*(CH3)2NNH2 → *CH3N(CH2)NH2 + *H on NH*-precovered Ru(0001), 9.8 NH* nm⁻², supercell area of 1.02 nm² by RPBE//rev-vdW-DF2 (remark: the layer rearranges into a higher form than its reference, and a lower one may exist; it binds differently on the clean surface) -> ΔΔE_TS (covered − clean, each vs. gas phase) 1.76 eV
α-cristobalite SiO2(101) surface with 4.9 single silanol groups per nm², band of the scissor of CH2 bonded to C and Mo (one mode per cell) at the reacting site after the step O-MoCl4* + AlEt3 → O-MoEtCl3* + AlEt2Cl (earlier: MoCl5 binds at O-H and loses Cl as HCl), 1.6 nm² surface cell by r2SCAN+rVV10 (remark: such values missed their lab check in r2SCAN+rVV10; the product may have lower forms) -> harmonic frequency ω 1430 cm-1
N2H4 adsorbed on hydroxylated monoclinic HfO2(-111), with 2.3 terminal OH, 2.3 bridging OH and 2.3 H2O per nm², coverage 0.76 per nm², intact by HSE06-D3//r2SCAN+rVV10 (remark: not checked against measurements) -> Ead (negative values indicate attraction to the surface) -1.45 eV
the reaction Si2Cl6* → 2 SiCl3* on Si-terminated tetragonal MoSi2(112) precovered with 19.4 Mo per nm², 1.24 nm² cell by r2SCAN+rVV10//rev-vdW-DF2 (remark: the same calculation in rev-vdW-DF2 missed its lab check on clean surfaces' barriers; the clean surface's value is doubtful; only an estimate, as no saddle converged; a reactant or product has no intact minimum; it binds differently on the clean surface) -> ΔΔE_TS (covered − clean, each vs. gas phase) -1.61 eV
hexagonal zirconium (P63/mmc), lithium interstitial (Li_i) by RPBE on r2SCAN geometries (remark: not checked against measurements) -> heat of solution of Li from bulk lithium 2.39 eV
Cl-terminated Si(111) (one Cl per top-layer Si atom), O atom (in H2O, which has no bond to the surface; bonded to 2 H) of reacted H2O2 (split into H2O (with no bond to the surface) and O (on Si)), adsorbate coverage of 0.87 per nm² by HSE06 ΔSCF on r2SCAN+rVV10 geometries (remark: not checked against measurements; other products may be lower) -> O 1s core-level shift with respect to O bound to H and another O in gaseous H2O2 -2.93 eV
Al(CH3)2Cl* dissociation to Al(CH3)2* and Cl* on the Al/Co-terminated CoAl(110) surface at a preadsorbed Al coverage of 14.3 nm⁻², supercell area of 0.91 nm² by rev-vdW-DF2 (remark: this method missed its lab check on clean surfaces' barriers; an adsorbed state may be short-lived; further bonds break past the saddle) -> transition-state energy relative to the separately adsorbed products 0.04 eV
Ga-Zn-O in the amorphous phase (Ga:Zn at. ratio 1:2), Ga atom (bonded to 4 O; 3.47 Å from the defect) at an O vacancy holding one H (charge +1; as H on metal; the missing O was bonded to 1 Ga and 2 Zn; nearest metals Ga at 1.7 Å, Zn at 2.0 Å, Zn at 2.1 Å, Ga at 3.0 Å and Zn at 3.4 Å) by LAK on r2SCAN geometries (remark: such values missed their lab check; a learned potential made the glass) -> NQCC C_Q for Ga-71 8.4 MHz
the reaction Rh(MeCp)(chd)* → Rh(chd)* + (MeCp)* on Rh(211) precovered with 7.9 O per nm², 1.78 nm² cell, chd: 1,3-cyclohexadiene by harmonic transition-state theory on optB88-vdW//rev-vdW-DF2 (remark: the same calculation in rev-vdW-DF2 missed its lab check on clean surfaces' barriers; the layer rearranges into a higher form than its reference, and a lower one may exist; an adsorbate's ring lies on the surface, and has nearly left its metal; may be too fast, as any rise to the separated fragments isn't counted) -> log10 k_fwd (s⁻¹) at 200 °C 11.8, log10 k_fwd (s⁻¹) at 300 °C 12.1, log10 k_fwd (s⁻¹) at 400 °C 12.3
silver (111) surface, bare before adsorption, with 27.8 × 10¹⁴ F atoms/cm² adsorbed, 0.86 nm² supercell by r2SCAN+rVV10 (remark: a rebuilt layer, which a real surface needn't reach; from a provisional projection) -> average ICOHP of the intact Ag–Ag back bonds before surface modification, for a lifted surface Ag that binds 3 added F -0.59 eV, ICOHP_avg of the unbroken back bonds to Ag following modification (raised surface Ag bearing 3 added F) -0.54 eV
Ta3N5 (Cmcm), Co on Ta's site, on the 4c site with 6 N neighbours at a mean 2.08 Å by DD-RSH-CAM (remark: this method missed its lab check on levels) -> E_ZPL (electron capture, initial charge +3) 1.36 eV, reorganization energy for electron capture by the q = +3 defect 0.98 eV, mean phonon energy of the q → q − 1 electron-capture transition with q = +3 155 meV, classical ΔEb for nonradiative electron capture at charge +3 0.04 eV
amorphous Ga-Zn oxide (Ga:Zn = 1:1), Zn atom (bonded to 4 O; 3.50 Å from the defect) at interstitial H (charge +1; as a hydroxyl; nearest metals Ga at 2.4 Å, Zn at 2.5 Å, Ga at 2.6 Å, Zn at 3.1 Å and Zn at 3.1 Å) by r2SCAN (remark: such values missed their lab check; a learned potential made the glass; includes a lasting rearrangement of the glass; the sign means little, as η is near 1) -> ⁶⁷Zn C_Q -19.2 MHz, asymmetry parameter of the nuclear quadrupole interaction 0.99
SrF2 (Fm-3m), fluorite-type structure, in tension along [100], other stresses relaxed by RPBE (remark: not checked against measurements; in r2SCAN an instability sets in before the peak) -> engineering strain at the peak of the tensile stress–strain curve 47.5 %
diamond (carbon), substitutional chromium (CrC), net charge: -1, unpaired electrons: 1, free-carrier scattering omitted by r2SCAN + T-matrix and Boltzmann transport (remark: this method missed its lab check on dopants that give free carriers; leaves out scattering by the defect's spin or reorientation; rough, as it's largely extrapolated to long waves; rough, as its electronic state depends on the k-points) -> lattice thermal conductivity (LTC) with 1 × 10^21 defects/cm^3 at room temperature 181 W/mK
amorphous In-Zn oxide (In:Zn = 5:1), O atom (bonded to 3 In and 1 Zn; 3.86 Å from the defect) at interstitial H (charge +1; as a hydroxyl; nearest metals Zn at 2.5 Å, In at 2.6 Å, In at 2.6 Å, In at 3.0 Å and Zn at 3.2 Å) by HSE06 on r2SCAN geometries (remark: such values missed their lab check; a learned potential made the glass) -> oxygen-17 quadrupolar coupling C_Q -3.72 MHz
W on Mo's site in amorphous Mo2C, mean over sites by r2SCAN (remark: not checked against measurements; a learned potential made the glass; sites were chosen for an easy hop of the host's atom) -> Eb(solute–V_Mo), neighbouring pair, positive for attraction -0.03 eV, barrier to jump into a neighbouring Mo vacancy 1.04 eV, vacancy-mechanism activation energy referenced to Mo self-diffusion, ΔEm − Eb with Eb positive for attraction 0.21 eV
clean (100) facet of the cubic polymorph of TaN (distorted structure), C atom (bonded to H and 2 C, and to Ta of the surface; C-C 1.36 to 1.47 Å, C-surface Ta 2.85 Å; one of 2 alike) of intact adsorbed MgCp2, adsorbate coverage of 0.65 per nm² by RPBE ΔSCF on r2SCAN+rVV10 geometries (remark: not checked against measurements; the thin slab distorts; the surface is metastable, as it has a lower form; partly dissociated, with a bond stretched by over 18%; the slab is probably too thin, so it may be 0.4 eV off) -> core-level C 1s binding-energy shift (relative to C bonded to H, 2 C and Mg in gaseous MgCp2, after adding the adsorbate-free surface's work function) -2.21 eV
reaction Si3H8* → SiH3SiH2* + SiH3* on Si-terminated MnP-type RhSi(011) (axes b < a < c) precovered with 4.4 PF3 per nm², supercell area of 1.58 nm² by RPBE//rev-vdW-DF2 (remark: not checked against measurements; it may split as it lands; an adsorbed state may be short-lived) -> reaction energy with each species adsorbed separately 0.93 eV
otherwise H-terminated Ge(110), reaction SiF4(g) → SiF3* + F* (dissociative adsorption) at two bonded surface atoms (bare Ge and bare Ge), 1.36 nm² supercell by r2SCAN+rVV10 (remark: not checked against measurements) -> adsorption energy before reaction (negative if bound) -0.24 eV, E(product) − E(separated reactants) -0.57 eV
C-type yttrium oxide, yttrium-site cobalt (CoY), Y site, CN = 6 (O), d_avg = 2.28 Å, M = 6 μB (q = +2), 5 μB (q = +1), metastable at q = +1 by HISS (remark: the same atoms are lower as another defect; the spin is unsure; this method missed its lab check) -> (+2/+1) defect level above the top of the valence band 1.18 eV, (+2/+1) defect level below the bottom of the conduction band 5.25 eV
surface reaction SiBrN(CH3)2(ad) → N(CH3)2(ad) + SiBr(ad) on Si-terminated TiSi2(021) (C49 phase, axis order a < c < b) by harmonic transition-state theory on r2SCAN+rVV10//rev-vdW-DF2 (remark: the same calculation in rev-vdW-DF2 missed its lab check on barriers) -> log10 k_fwd (s⁻¹) at 200 °C 10.0, log10 k_fwd (s⁻¹) at 300 °C 10.5, log10 k_fwd (s⁻¹) at 400 °C 11.0, log10 kb (s⁻¹ per site, unit coverages) at 300 °C 6.4
monoclinic ZrO2(-111) bearing 4.5 bridging OH per nm² (hydroxylated), reaction O-H* + Ti(OiPr)4 → O-Ti(OiPr)3* + iPrOH (first ligand exchange), cell area 1.33 nm² by transition-state theory on r2SCAN+rVV10 (remark: this method missed its lab check on barriers) -> log10(k/s⁻¹) from the adsorbed state at 100 °C 2.8, log10(k/s⁻¹) from the adsorbed state at 200 °C 4.9, log10(k/s⁻¹) from the adsorbed state at 300 °C 6.3, log10(k/s⁻¹) from the adsorbed state at 400 °C 7.2
interstitial H in a stack of amorphous HfO2 between TiN(001) electrodes, 6.5 Å from the electrode's outer plane at interface 1, in the amorphous HfO2, 8.6×10¹³ per cm² by LAK (remark: one site in one model; includes a wider rearrangement of the stack; only one void was searched; not checked against measurements) -> E^f at EF of the metal electrode, vs. H2 molecules 0.08 eV
the aqueous cleavage of the Si-Ge bond of Si(OH)3-Ge(SiH3)3 (a cluster model of SiGe) by water, 3 further explicit waters, in pure water, associative path by ωB97M-V/C-PCM//B3LYP-D4 (remark: this method missed its lab check; the change with temperature is unreliable; ωB97M-V's barriers for Ge and SiGe are far above those from measured etch rates) -> base-10 logarithm of the per-bond Eyring rate (s⁻¹) in neat water at 80 °C 0.8, base-10 logarithm of the per-bond Eyring rate (s⁻¹) in neat water at 160 °C 1.2
α-alumina, aluminum-site tantalum (TaAl), charge q = 0, 2S = 2 by HSE06 (remark: the force constants are rough) -> on-site force constant of Ta along the softest direction 29.2 eV/Å², intermediate principal on-site spring constant k_mid of tantalum 33.8 eV/Å², Ta self-force constant along the stiffest principal axis 34.2 eV/Å²
reaction Al(C2H5)2(hfac)* → Al(C2H5)(hfac)* + C2H5* on Al/Cu-terminated θ-CuAl2(101), hfac: hexafluoroacetylacetonate by harmonic transition-state theory on RPBE//rev-vdW-DF2 (remark: an earlier saddle may be higher; further bonds break past the saddle) -> log10 kb (s⁻¹ per site, unit coverages) at 300 °C 4.6, common logarithm of the reaction probability per molecule striking the surface from the gas at 300 °C -11.8
first transition state in the aqueous cleavage of the Si-H bond of Si(OSiH3)(SiH3)2-H (a cluster model of silicon's native oxide) by NH2O⁻, 3 further explicit waters, etchant at 1 mol/L, associative path; at this point: Si-O forms and H transfer by B3LYP-D4/C-PCM -> Si(central)–H(leaving) bond length 1.482 angstrom, imaginary frequency magnitude 256 cm-1, d(Si–O) of the forming bond 2.465 angstrom, entering group–reaction centre–leaving group angle 76 deg
Ge- and Ce-codoped o-Hf0.5Zr0.5O2 (Pca2₁), Ge at 3.12% and Ce at 3.12% of the cation sublattice, σ = 0, single SQS configuration, Hf15Zr15GeCeO64 by r2SCAN+rVV10 -> ⟨Z*⟩ of Ge 4.43 e, ⟨Z*⟩ of Hf 5.26 e, ⟨Z*⟩ of Zr 5.33 e, ⟨Z*⟩ of Ce 5.50 e, ⟨Z*⟩ of O -2.64 e
HZO (Pc), tungsten–magnesium defect pair (WHf–MgHf), polar orthorhombic phase, Hf and Zr in alternate (001) planes, charge +1, spin 1/2, about C1 symmetry, nucleus: Zr with 7 O at 2.02 to 2.28 Å, 2.28 Å from the atom with the most spin by r2SCAN on HSE06 geometries (remark: the isotropic part lacks core polarization; in a test radical the isotropic part was over 25% off the all-electron value) -> axial hyperfine parameter b of ⁹¹Zr (defined by A∥ = a + 2b) -0.30 MHz
substitutional Ga on the Cu site in amorphous Cu50Zr50, averaged over sites by r2SCAN (remark: not checked against measurements; a learned potential made the glass; only 1 site gave a value; sites were chosen for an easy hop of the host's atom) -> Eb(solute–V_Cu), neighbouring pair, positive for attraction 0.00 eV
an extra Ag atom in amorphous LaAlO3, charge 0, mean over cells' lowest sites by r2SCAN (remark: not checked against measurements; a learned potential made the glass) -> insertion energy relative to bulk Ag 2.59 eV, solution energy relative to an isolated Ag atom -0.28 eV
Cu (Fm-3m), solute Sb on the (100) surface, unreconstructed, with the step along [011], on the vicinal (9 -1 1) surface with terraces 11.4 Å wide, one Sb per 7.6 Å of step, with Sb as an adatom on the terrace by PBEsol (remark: converged only to about 0.04 eV) -> work function change relative to the clean surface 0.04 eV